Simulation summary

Compound	Symmetry	Functional	Remark	Threshold energy for direct absorption of 1 per micrometer [eV]	Calculated onset energy in excess of the band gap E$_{g}$ [eV]	Threshold energy for direct absorption of 10 per micrometer [eV]	Direct contribution to the absorption coefficient at 589 nm [per μm]	Ideal solar cell efficiency η (thickness L = 0.5 μm, direct absorption) [%]
MnP$_{2}$O$_{7}$	P$\bar{1}$, #2	r2SCAN+U shifted to the HSE06 gap	-	3.69	0.08	3.81	0.00	0.6
C27H18Br2	C2	r2SCAN+rVV10 shifted to the HSE06 gap	-	4.05	0.00	4.10	0.00	0.0
CsPmS$_{2}$O$_{8}$	P$\bar{3}$, #147	r2SCAN shifted to the HSE06 gap	4f levels left out	7.29	0.01	7.40	0.00	0.0
WAlYO$_{6}$	P$\bar{3}$1c, #163	r2SCAN shifted to the HSE06 gap	-	4.81	0.20	5.02	0.00	0.0